Computed values

We ran transition-state theory on rev-vdW-DF2//r2SCAN+rVV10 (no better than guessing on published processes) on the initial uptake of tetrakis(dimethylamido)hafnium after the inhibitor N,N-dimethylaniline (100 Pa; a layer with a one-molecule gap in each cell wherever it stays) on bare W(110) versus amorphous Si3N4 with 4.3 NH2 and 4.3 NH per nm² (precursor at 10 Pa) (remark: this method missed its lab check on sticking probabilities; first steps on ideal surfaces, not a film's selectivity; one patch of a glass that a learned potential made; the slab has a lower form; this approach missed its lab check on selectivity; uptake on W(110) is rough) and found that its log10 uptake rate on W(110) minus log10 uptake rate on Si3N4 at 150 °C is -1.9, its log10 uptake rate on W(110) minus log10 uptake rate on Si3N4 at 250 °C is -1.6 and its log10 uptake rate on W(110) minus log10 uptake rate on Si3N4 at 350 °C is -1.3.